Computed values

Q: What does rev-vdW-DF2//r2SCAN+rVV10 give for Hf(OiPr)4 adsorbed on amorphous SiO2 with 2.1 OSiMe3 and 2.1 OH per nm² (coverage 0.69 per nm², intact) (remark: not checked against measurements; one small patch, and a learned potential made the glass; counts from the monomer, though the vapour can be largely dimers; the surface is metastable, as it has a lower form; at best metastable, as a reacted form is lower in r2SCAN+rVV10)?
A: The ΔE$_{ads}$ (negative means binding) is -0.74 eV.

Task: estimate the r2SCAN+rVV10//rev-vdW-DF2 result for adsorbed CH$_{2}$NH on Ru(0001) (remark: the same calculation in rev-vdW-DF2 missed its lab check).
Answer: binding energy to the surface (negative if bound) -2.14 eV and formation energy relative to CH$_{4}$(g), NH$_{3}$(g) and H$_{2}$(g) 0.55 eV

Q: What does ωB97M-V//r2SCAN+rVV10 give for trifluoroacetylacetone (enol) adsorbed on bare Ge(100), with buckled dimers (p(2×2)) (coverage 0.78 per nm², intact) (remark: the same calculation in r2SCAN+rVV10 missed its lab check)?
A: The ΔE$_{ads}$ (negative means binding) is -1.98 eV.

Task: estimate the r2SCAN+rVV10 result for SiCl$_{4}$ on a TiN(111) slab whose next N layer is fully exchanged for O (coverage 1.08 per nm², intact) (remark: not checked against measurements; an idealized termination).
Answer: ΔE$_{ads}$ (negative means binding) -0.43 eV